r2SCAN+rVV10 gives monoclinic HfZrO4 (001) [ferroelectric hafnia (100)] grown on rhombohedral BaTiF6 (10-10) a work of separation of 0.973 J/m^2, a minimum distance across the interface d_min of 1.92 Å and an interfacial dipole of 0.890 eV.
r2SCAN+rVV10 predicts that I4/mcm KN3(100) on I41/amd YVO4(100) has a work of separation of 0.951 J/m^2, a minimum distance across the interface d_min of 2.44 Å and an interfacial dipole of -1.07 eV.
r2SCAN+rVV10 gives orthorhombic NbB (001) grown on tetragonal Sn (101) a work of separation of 2.57 J/m^2, a minimum distance across the interface d_min of 2.27 Å and a work function of the film minus that of the substrate of -0.652 eV.
r2SCAN+rVV10 with HSE06 band edges predicts that a film of rhombohedral MoS2 (0001) on cubic LaAlO3 (110) has a valence-band offset (film minus the substrate) of 2.02 eV and a conduction-band offset (film minus the substrate) of -1.44 eV.
r2SCAN+rVV10 predicts that cubic AlAs (110) grown on orthorhombic GeSe (100) has a work of separation of 0.356 J/m^2, a minimum distance across the interface d_min of 2.67 Å and an interfacial dipole of 0.309 eV.
r2SCAN+rVV10 gives cubic HoTl (110) grown on rock-salt HgPo (110) a work of separation of 1.86 J/m^2, a minimum distance across the interface d_min of 2.98 Å and a work function of the film minus that of the substrate of -0.667 eV.
r2SCAN+rVV10 predicts that cubic TiN (100) grown on monoclinic SrGa4O7 (100) has a minimum distance across the interface d_min of 1.94 Å and an interfacial dipole of -1.80 eV.
r2SCAN+rVV10 with HSE06 band edges predicts that a film of rock-salt TbN (100) on triclinic HfZrO4 (101) [baddeleyite (-101)] (remark: 4f levels left out) has a valence-band offset (film minus the substrate) of 2.72 eV and a conduction-band offset (film minus the substrate) of -1.92 eV.
r2SCAN+rVV10 gives hexagonal Ru (0001) grown on orthorhombic Pd3B (010) a work of separation of 3.84 J/m^2, a minimum distance across the interface d_min of 2.65 Å and a work function of the film minus that of the substrate of 0.639 eV.
r2SCAN+rVV10 with HSE06 band edges gives a film of monoclinic SrAl4O7 (001) on cubic BaS (100) a valence-band offset (film minus the substrate) of -1.03 eV and a conduction-band offset (film minus the substrate) of 1.50 eV.
r2SCAN+rVV10 predicts that trigonal CaZn2P2 (0001) grown on monoclinic La2Si2O7 (001) has a work of separation of 0.784 J/m^2, a minimum distance across the interface d_min of 1.98 Å and an interfacial dipole of 0.281 eV.
r2SCAN+rVV10 with HSE06 band edges gives P6/mmm YB2(10-11) on P21212 As2SO6(001) (remark: this method failed a lab check: a barrier's change between two metals on one substrate) an n-SBH of 3.01 eV and a p-SBH of 2.70 eV.
r2SCAN+rVV10 with HSE06 band edges predicts that a film of cubic MgS (100) on hexagonal MoTe2 (0001) has a valence-band offset (film minus the substrate) of -0.811 eV and a conduction-band offset (film minus the substrate) of 1.81 eV.
r2SCAN with HSE06 band edges gives Ni3Pt on amorphous HfO2 (remark: a learned potential made the glass; doubtful) a p-SBH of 3.33 eV.
r2SCAN+rVV10 with HSE06 band edges gives a film of orthorhombic RuGa2 (111) on trigonal Si3N4 (10-10) a valence-band offset (film minus the substrate) of 2.28 eV and a conduction-band offset (film minus the substrate) of -3.27 eV.
r2SCAN+rVV10 gives monolayer GaTe/Bi (0001) an unrelaxed work of separation W_sep of 0.237 J/m^2, an interfacial spacing of 3.53 Å, a work function Φ of the contact of 4.20 eV and a vacuum level shift on adding the 2D layer of -0.214 eV.
r2SCAN+rVV10 with HSE06 band edges gives a film of cubic AlP (110) on orthorhombic SnS (100), coincidence cell 2 a valence-band offset (film minus the substrate) of -0.433 eV and a conduction-band offset (film minus the substrate) of 0.604 eV.
r2SCAN+rVV10 predicts that Fm-3m Ni(100) on Fm-3m PaN(100) has a work of separation of 3.78 J/m^2, a minimum distance across the interface d_min of 2.69 Å and a work function of the film minus that of the substrate of 2.33 eV.
r2SCAN+rVV10 predicts that trigonal SrMg2As2 (0001) grown on zinc-blende AlSb (111)B has a work of separation of 1.11 J/m^2, a minimum distance across the interface d_min of 2.34 Å and an interfacial dipole of -0.305 eV.
r2SCAN+rVV10 with HSE06 band edges predicts that a film of cubic InAs (110) on rhombohedral CuGaO2 (01-12) has a valence-band offset (film minus the substrate) of 0.692 eV and a conduction-band offset (film minus the substrate) of -1.46 eV.
r2SCAN+rVV10 with HSE06 band edges predicts that a Cd (0001) coating on MgF2 (110) has an n-SBH of 2.19 eV.
r2SCAN+rVV10 with HSE06 band edges predicts that hexagonal NbB2 (10-11)/cubic CsPbBr3 (100) (remark: this method failed a lab check: a barrier's change between two metals on one substrate) has a p-SBH of 0.873 eV.
r2SCAN+rVV10 with HSE06 band edges predicts that a TiN (001) coating on YAlO3 (010) has an n-SBH of 2.37 eV.
r2SCAN+rVV10 predicts that P21/m MoTe2(001) on R-3m RbDyS2(0001) (remark: this method failed a lab check: work of separation) has a work of separation of 0.311 J/m^2.